Simulation summary

bare W(110) surface, reaction Zr(NMe2)4 → C8H23N4Zr* + H* (by C-H scission; Zr(NMe2)4 = tetrakis(dimethylamido)zirconium) at a full inhibitor layer of (dimethylamino)trimethylsilane (bound by SiMe3(NMe2) → SiC5H14N* + ½ H2; 2.0 per nm²), 1.48 nm² slab cell, gas phase at 10 Pa; transition-state theory on rev-vdW-DF2//r²SCAN+rVV10 (remark: not checked against measurements; a product has no bond to the surface, and might desorb; an unconfirmed saddle; the inhibitors move aside, over an unknown barrier; with estimated vibrations); log10 of the backward rate constant (s⁻¹) at 250 °C 12.7
bare TiN(100), reaction MoO2Cl2 → MoO2Cl* + Cl* at a full inhibitor layer of acetylacetone (enol) (bound by Hacac → C5H7O2* + ½ H2; 3.4 per nm²), less one molecule per cell,, 1.78 nm² cell, gas at 10 Pa; transition-state theory on optB88-vdW//r²SCAN+rVV10 (remark: not checked against measurements; from a constrained structure, not a true saddle; its electronic state is in doubt; the rate leaves out the wait in a deeper state, so may be far too fast; the top may be a constrained point on the way into the layer; with estimated vibrations); log10 of the backward rate constant (s⁻¹) at 400 °C -3.9; log10 of the reaction probability at 400 °C 0.0